Simulation summary

Formula, Space group, System, Method, Remark, Result
AgAuF4, I4/mcm, (100) surface, r2SCAN meta-GGA, -, E_surf 0.25 J/m^2
CoNiSi, Pnma, (101) surface, r2SCAN meta-GGA, -, vacuum work function 4.77 eV
Ho₂V₂C₃, "C2/m, no. 12", -, r2SCAN meta-GGA, -, cell volume per atom 13.9 Å^3/atom
SrLa₃MgAlO₈, "Amm2, no. 38", -, HSE06 hybrid DFT, -, calculated energy band gap 4.20 eV
PrNi₂Bi₂, "P4/nmm, no. 129", -, r2SCAN+rVV10, -, formation energy per atom -0.38 eV atom⁻¹
B11 ZrAg, "P4/nmm, no. 129", -, "phonons alone in PBEsol, at 300 K", -, electron mean free path at room temperature 9.3 nm
SiTe, "P3̄m1, no. 164", temperature: 300, r2SCAN+rVV10, "without scattering by electrons; metallic, and in good metals electrons carry most of the heat; the lattice part leaves out scattering by electrons, so may be too high", "κ_lat along the highest-conductivity axis (T = 300 K, r2SCAN+rVV10) 5.5 W/m·K; directionally averaged lattice thermal conductivity κ_l at room temperature for a monoisotopic composition (Peierls–Boltzmann equation, r2SCAN) 3.91 W/m·K; lattice thermal conductivity along the a axis at room temperature from the Boltzmann transport equation with r2SCAN 5.46 W/m·K; b-axis lattice thermal conductivity at room temperature from the Boltzmann transport equation with r2SCAN 5.46 W/m·K; κ_ph ∥ c (300 K, BTE, r2SCAN) 0.73 W/m·K"
Ca₃InN₃, "P6₃/m, no. 176", -, HSE06 hybrid DFT, -, calculated energy band gap 1.45 eV